{"formula": "NS₂", "sg": "Im-3", "xc": "rVV10", "volume [Å^3/atom]": 20.8}
{"formula": "CsAuTeSe₂", "sg": "C2/c", "xc": "DFT-PBEsol", "direction-averaged hole mass m_h (harmonic mean) [m_0]": 0.419, "isotropic shear modulus μ (Hill approximation) [GPa]": 8.10, "E_Hill [GPa]": 21.03, "VRH Poisson's ratio": 0.299, "polycrystalline longitudinal sound velocity [km s⁻¹]": 2.095, "shear sound speed (polycrystalline) [km s⁻¹]": 1.123}
{"formula": "TiTa₂W₃", "sg": "P4/mmm", "xc": "PET-OMAD-S (machine-learned potential)", "ΔE_f [eV per atom]": -0.02}
{"formula": "B₄PAsSb₂", "sg": "Pmm2", "xc": "PET-OMat-S (machine-learned potential)", "remark": "without LO-TO splitting", "highest Γ-point phonon frequency [1/cm]": 681}